{"compound": "amorphous InGaZnO4 with a low mass density of 5.24 g cm⁻³", "system": "Ga atom (neighbours O at 1.88, 1.88 and 1.88 Å; H at 1.67 Å; nearest metal In at 3.07 Å; 1.67 Å from the defect) at an O vacancy holding one H (charge +1; as H on metal; the missing O was bonded to 1 In, 2 Ga and 1 Zn; nearest metals Ga at 2.0 Å, Ga at 2.0 Å, Zn at 2.1 Å, In at 2.4 Å and Zn at 3.7 Å)", "method": "DFT-r2SCAN", "remark": "not checked against measurements; a learned potential made the glass; the structure isn't a minimum in HSE06; without the cell's charged background, about 0.2 eV higher per unit of positive charge; with the core hole its sign may differ", "Ga 1s XPS binding energy shift (initial-state approximation) referenced to the mean of all Ga sites in the defect-free film [eV]": 0.46, "initial-state Ga 1s core-level binding energy shift relative to the same atom in the defect-free structure [eV]": 0.55}
{"compound": "Ga2O3 (amorphous)", "system": "Ga atom (bonded to 5 O; to 4 O without the defect; 2.51 Å from the defect) at interstitial H (charge -1; as a hydroxyl; nearest metals Ga at 2.5 Å, Ga at 2.5 Å, Ga at 2.6 Å, Ga at 2.7 Å and Ga at 2.7 Å)", "method": "DFT-r2SCAN", "remark": "not checked against measurements; a learned potential made the glass; metals trap two of the electrons, and in HSE06 such forms are almost never as stable as charge +1; includes a lasting rearrangement of the glass; without the cell's charged background, about 0.2 eV higher per unit of positive charge; with the core hole its sign may differ", "Ga 1s XPS binding energy shift (initial-state approximation) referenced to the mean of all Ga sites in the defect-free film [eV]": 0.58, "initial-state Ga 1s core-level binding energy shift relative to the same atom in the defect-free structure [eV]": 0.00}